Calculated properties

Calculations on Ir(CH3C(O)CC(CH3)O)(CO)2 adsorbed on Ir(111) precovered with 5.6 CO per nm² (periodic surface cell of 1.61 square nanometres) with r2SCAN+rVV10//rev-vdW-DF2 (remark: the same calculation in rev-vdW-DF2 missed its lab check on clean surfaces) yield a formation energy relative to Ir(s), CH4(g), H2O(g) and H2(g) of 8.39 eV and a ΔE_ads relative to the clean surface (positive = weaker adsorption) of 0.65 eV.
With HSE06, we obtain for arsenic atom replacing indium in a free-standing InSe monolayer (remark: such sites, shapes and spins missed their lab check) a total spin moment, charge state -2 of 0.0 Bohr magnetons, a d_min(As–Se) in charge state -2 of 2.43 angstrom and a q_Bader(As), charge state -2 of -0.27 e.
With r2SCAN with HSE06 band edges, we obtain for interstitial H in tetragonal BaTiO3 in P4mm (with the pure elements as reservoirs) (remark: the perfect host is probably unstable at 0 K; a lower state may be missing; not checked against measurements) a defect formation enthalpy with the Fermi energy at midgap of -0.47 eV and an equilibrium charge state for a mid-gap Fermi level of 1 e.
With optB88-vdW//rev-vdW-DF2, we obtain for the reaction Al(N(CH3)2)(hfac)* → Al(hfac)* + N(CH3)2* on Al-terminated θ-CuAl2(001) (hfac: hexafluoroacetylacetonate) (remark: the same calculation in rev-vdW-DF2 missed its lab check; the barrier may be far too high, as the path may not begin at the reactant's lowest pose) an ETS − EIS, with the adsorbed reactant as initial state of 1.42 eV.
Calculations on the gas-phase ion-pair formation e⁻ + Nb(OEt) → Nb⁺ + OEt⁻ + e⁻ with PBE0-D3(BJ)//ωB97X-D3(BJ) (remark: not checked against measurements; an atom's spin-orbit lowering may be too small) yield a 0 K thermochemical threshold energy of 9.43 eV.
Calculations on an O atom (neighbours Ga at 1.86 Å (which has 4 O), In at 2.18 Å (6 O), In at 2.18 Å (6 O)) in amorphous InGaZnO_x (In/Ga/Zn molar ratio 4/2/3) (non-defective cell, melt-quench realization 5) with r2SCAN ΔSCF (remark: not checked against measurements; a learned potential made the glass) yield an O 1s binding energy relative to the average for oxygen in the defect-free film of 0.22 eV.
Calculations on an ordered monolayer of the phosphonic acid C11H23O3P (R-PO(OH)2 → RPO3H* + ½ H2, R = undec-10-enyl) on clean Mo(110) single-crystal surface (1-molecule cell, 3.58 molecules/nm²) with optB88-vdW on rev-vdW-DF2 geometries (remark: not checked against measurements) yield an energy change per molecule on reaction of the gas with the uncoated surface (negative if energy is released) of -3.94 eV.
Calculations on wurtzite Al0.75Sc0.25N with Be on 8.33% of the cation sites and O on 8.33% of the anion sites (stress-free, one quasi-random Al32Sc12Be4N44O4 cell) with PBEsol (remark: the same calculation in r2SCAN+rVV10 missed its lab check) yield an ε∞ perpendicular to c of 5.04 and an electronic contribution-only relative permittivity ε∞,33, 3 ∥ c of 5.33.
With transition-state theory on optB88-vdW//r2SCAN+rVV10, we obtain for the reaction O-H* + Si3H8 → O-SiH2(SiH3)* + SiH4 on methylated amorphous SiO2 with 2.8 Si-CH3/nm² and 1.4 OH/nm² (model of SiOCH) (A = 1.45 nm², P = 10 Pa) (remark: r2SCAN+rVV10 missed its lab check on sticking probabilities; one patch of a glass that a learned potential made; the slab may have a lower form; with estimated vibrations) a log10 of the net rate per site in s⁻¹ at 150 °C, ignoring competing reactions of -13.6, a log10 of the net rate per site in s⁻¹ at 250 °C, ignoring competing reactions of -11.1, a log10 of the net rate per site in s⁻¹ at 350 °C, ignoring competing reactions of -9.4 and a log10 of the net rate per site in s⁻¹ at 450 °C, ignoring competing reactions of -8.2.
Calculations on an O atom (bonded to 3 Ga at 1.87 to 1.94 Å) in amorphous Ga2O3 (non-defective cell, melt-quench realization 3) with HSE06 on r2SCAN geometries (remark: such values missed their lab check; a learned potential made the glass) yield a C_Q(¹⁷O) of 6.83 MHz.
Calculations on Si-H bond cleavage in Si(GeH3)2(OH)-H (SiGe cluster model) by aqueous HF2⁻ (microsolvated by 3 extra waters, 1 mol/L etchant, associative route) with ωB97M-V/SMD//B3LYP-D4 (remark: this method missed its lab check) yield an Eel(reactant complex) − Eel(separated reactants) of -44.2 kJ/mol, an electronic energy of TS1 (Si–F bond formation) relative to the isolated reactants of -17.4 kJ/mol, an electronic energy of the adduct intermediate relative to the separated reactants of -28.3 kJ/mol, an electronic energy of the second transition state relative to the separated reactants (Si-H breaks and 2 H transfers) of 14.5 kJ/mol and a ΔE_elec of the product complex vs. separated reactants of -99.8 kJ/mol.
Calculations on [AsCl(OH)2](aq) (singlet trigonal-pyramidal species) with ωB97M-V/SMD//B3LYP-D4 with no outer waters yield a HOMO energy level (E_HOMO) of -10.380 eV, a LUMO energy (may be a diffuse state) of 0.858 eV, a continuum solvation free energy ΔG_solv of -65.9 kJ/mol and a dipole moment μ of 3.03 D.
Calculations on the gas-phase reaction SiH3(NSi2H6) → SiH(NSi2H6) + H2 (NSi2H6: disilylamido) with PBE0-D3(BJ) yield an enthalpy change of the reaction at 298 K of 183.5 kJ/mol and a ΔS of reaction at T = 298 K and p = 1 bar of 119 J/(mol K).
Calculations on the F-loss channel forming RuO2⁻ in DEA to gaseous RuO2F with B2GP-PLYP-D3(BJ)//ωB97X-D3(BJ) (remark: not checked against measurements) yield a 0 K thermochemical threshold energy of 2.04 eV.
Calculations on (Be, Sn)-codoped w-AlN with Be on 25% and Sn on 25% of cation sites (σ = 0, single SQS configuration, Al24Be12Sn12N48) with LDA yield a piezoelectrically stiffened longitudinal sound velocity along the c axis of 8.61 km/s.
With harmonic transition-state theory on rev-vdW-DF2, we obtain for the reaction Me-amd* → CH3NC(CH3)NCH2* + H* on Al/Rh-terminated RhAl(110) (Me-amd: N,N'-dimethylacetamidinate) (remark: this method missed its lab check on barriers) a lg(k_fwd/s⁻¹) at 200 °C of 6.5, a lg(k_fwd/s⁻¹) at 300 °C of 7.6, a lg(k_fwd/s⁻¹) at 400 °C of 8.3 and a log₁₀(k_−1/s⁻¹), reverse step, per site with θ = 1 for each reacting adsorbate, T = 300 °C of 5.7.
With scalar-relativistic r2SCAN, we obtain for an isolated pair of neutral Ne and Br atoms (lowest electronic state found, classical scattering by the repulsive part of the potential, Br striking Ne at rest, by laboratory energy) (remark: not checked against measurements) an elastic stopping cross section at 496 eV of 455 eV Å², an elastic stopping cross section at 1488 eV of 813 eV Å², an elastic stopping cross section at 4960 eV of 1320 eV Å² and an elastic stopping cross section at 14879 eV of 1790 eV Å².
With PBEsol ΔSCF on r2SCAN+rVV10 geometries, we obtain for a C atom (bonded to 3 C) of intact adsorbed Pt(MeCp)Me3 on clean NiSi(010) surface (indexed in Pnma with b as the shortest axis) (surface coverage 0.89 nm⁻²) (remark: not checked against measurements; the thin slab distorts; the surface is metastable, as it has a lower form; partly dissociated, with a bond stretched by over 18%; at best metastable, as a reacted form is lower) a core-level C 1s binding-energy shift (relative to C bonded to 3 C and Pt in gaseous Pt(MeCp)Me3, after adding the adsorbate-free surface's work function) of -1.45 eV.
Calculations on the gas-phase reaction Fe(CO)4(PMe3) → Fe(CO)4 + PMe3 with ωB97M(2)//PBE0-D3(BJ) (remark: this method missed its lab check; far from the other functionals; a ground state's spin is unsure) yield a bond dissociation enthalpy at 298 K of 324.1 kJ/mol.
With r2SCAN + defect scattering theory, we obtain for interstitial C in HfSi in Pnma (remark: not checked against measurements; only the initial slope, as a whole at.% may add far less; spin-orbit coupling would change it) a Δρ0,avg/c in the dilute limit of 60.4 μΩ cm per at.%, a Δρ0,a/c in the dilute limit of 58.0 μΩ cm per at.%, a b-axis residual resistivity per atomic percent in the dilute limit of 55.0 μΩ cm per at.% and a c-axis residual resistivity per atomic percent in the dilute limit of 68.1 μΩ cm per at.%.
Calculations on [Zn(C2H3O2)(OH)(H2O)3](aq) (trigonal bipyramidal, singlet, ligand bound by 1 carboxyl O; ligand, in any protonation state: acetate) with ωB97M-V/SMD//B3LYP-D4 with 12 explicit outer waters yield a total charge on the outer waters from IAO population analysis of -0.05 e.
Calculations on the reaction Al* + 3 F* + SiBr4(g) → Al vacancy + AlF2Br(g) + SiFBr3(g) at a top Al atom (originally bonded to 2 O and 2 F) on amorphous Al2O3 surface with an F coverage of 7.2 nm⁻² (in-plane supercell area: 1.11 nm2) with RPBE//r2SCAN+rVV10 (remark: r2SCAN+rVV10 missed its lab check on which materials etch; one patch of a glass that a learned potential made; the surface is metastable, as it has a lower form) yield an overall reaction energy, normalized per atom removed of 1.49 eV.
With r2SCAN+rVV10, we obtain for interstitially incorporated H close to where an amorphous HfO2 film meets a single layer of MoS2 (4.3 Å deep in the a-HfO2 layer measured from interface 1, with bonds to 1 Hf and 1 O when charged +1, and to 2 Hf when charged -1) (remark: one site in one model; one charge is only metastable; its depth differs with its charge; the same calculation in HSE06 missed its lab check) an ε(+1/-1) − E_VBM (monolayer MoS2) of 2.36 eV.
With HSE06-D3(BJ)//r2SCAN+rVV10, we obtain for the etch step (*Si)SiCl3 → *SiCl + SiCl2(g) (SiCl2 leaving; once the site has reacted with 2 Cl2) on (2×1) Si(100) with Cl on every dimer atom, one each (in-plane supercell area: 1.18 nm2) (remark: r2SCAN+rVV10 missed its lab check on barriers; includes the strain of a crowded layer) an activation energy of 0.90 eV, an activation energy of the reverse reaction, measured from the adsorbed products of 0.28 eV and an Ea,overall (largest rise from any state to a later one, incl. desorption) of 0.94 eV.
Calculations on wurtzite ZnO with a Mg cation site fraction of 25% and every dopant column along c fully occupied (fully relaxed Zn36Mg12O48 supercell) with HSE06 (remark: not checked against measurements) yield a unit-cell edge length a of 3.254 angstrom and a unit-cell parameter c of 5.193 angstrom.
With B2GP-PLYP-D3(BJ)//ωB97X-D3(BJ), we obtain for the reaction Ru(CO)4(OH2)(g) + e⁻ → Ru(CO)4⁻(g) + H2O(g) (remark: not checked against measurements) a 0 K thermochemical threshold energy of -1.70 eV.
With scalar-relativistic LDA, we obtain for a free pair of neutral cobalt atoms (lowest-lying state found, central collision (b = 0), energy in the centre-of-mass frame) (remark: not checked against measurements) a r_min at 1 eV of 1.450 angstrom, a r_min at 3 eV of 1.397 angstrom, a r_min at 10 eV of 1.274 angstrom, a r_min at 30 eV of 1.116 angstrom, a r_min at 100 eV of 0.908 angstrom and a r_min at 300 eV of 0.710 angstrom.
With r2SCAN on a learned potential's geometries, we obtain for one hydrogen atom introduced into the amorphous Ta4N5 structure (averaged over the simulated samples) (remark: a learned potential made the glass; too high, as those sites weren't relaxed in DFT) a median energy of its other sites above the most stable of 1.52 eV.
With PBEsol (partly with r2SCAN force constants) + T-matrix and Boltzmann transport, we obtain for a substitutional Cr impurity at the B site (Cr_B) in zinc-blende AsB (charge q = 0, 2S = 3) (remark: the same calculation in r2SCAN missed its lab check; leaves out scattering by the defect's spin or reorientation; from a small supercell, whose images affect the defect strongly; rough, as an atom is too loosely held to be harmonic) a defect concentration for a 10% reduction in lattice thermal conductivity at 300 K of 3.1e+17 cm⁻³ and a defect concentration for a 50% reduction in lattice thermal conductivity at 300 K of 3.7e+18 cm⁻³.
With harmonic transition-state theory on optB88-vdW//rev-vdW-DF2, we obtain for CCHCHC(C)C(a) → CCHCHCC(a) + C(a) on the ruthenium (0001) surface (remark: the same calculation in rev-vdW-DF2 missed its lab check on barriers) a lg(k_fwd/s⁻¹) at 200 °C of 4.3, a lg(k_fwd/s⁻¹) at 300 °C of 5.9, a lg(k_fwd/s⁻¹) at 400 °C of 7.1 and a log₁₀(k_−1/s⁻¹), reverse step, per site with θ = 1 for each reacting adsorbate, T = 300 °C of 3.0.
Calculations on gaseous Zr(SiMe3)Cl3 (name: trichloro(trimethylsilyl)zirconium) with ωB97M-V//ωB97X-D3(BJ) yield a Zr(4d) character of the attached electron's orbital at the anion's equilibrium geometry of 78 %, a Cl(3p) character of the attached electron's orbital at the anion's equilibrium geometry of 10 %, a fraction of the relaxed anion's excess-electron orbital outside the occupied free-atom shells of 7 % and a r_rms of the extra electron's orbital in the relaxed anion of 1.7 angstrom.
With r2SCAN, we obtain for Ge on Hf's site in HfZrO4 in Pc (polar orthorhombic phase, Hf and Zr in alternate (001) planes, charge -2) (remark: such values missed their lab check) an initial-state ΔEB(O 1s) w.r.t. perfect crystal (one atom at r = 2.7 Å from defect center, higher-valued of 2 site types at this r) of -0.68 eV, an O 1s binding energy shift relative to defect-free bulk in the initial-state approximation (single atom 3.2 Å from the defect centre) of -0.27 eV and an O 1s binding energy shift relative to defect-free bulk in the initial-state approximation (single atom 3.4 Å from the defect centre) of -0.27 eV.